Calculated properties

Calculations on CuScSnS3 in Cmc21 with hybrid DFT (HSE06) yield a computed band gap of 1.96 eV.

With hybrid DFT (HSE06), we obtain for C6H6NO6PZn in P2_1/m, no. 11 a computed band gap of 4.05 eV.

Calculations on Ac2NaSe6U in R3, no. 146 with r2SCAN+rVV10 yield a computed band gap of 1.42 eV.

Calculations on Na2O6PtSe2 in C2/m, no. 12 with hybrid DFT (HSE06) yield a computed band gap of 3.47 eV.

With DFT (r2SCAN), we obtain for Ir3Mg2PdSi4 in P-4m2, no. 115 a computed band gap of 0.00 eV.

Calculations on CdF9Fe2Tl3 in C2, no. 5 with hybrid DFT (HSE06) yield a computed band gap of 2.54 eV.

With hybrid DFT (HSE06), we obtain for C12H16OSi in P2_1, no. 4 a computed band gap of 3.93 eV.

With hybrid DFT (HSE06), we obtain for Ni4Pt2Ge in P1 a computed band gap of 0.00 eV.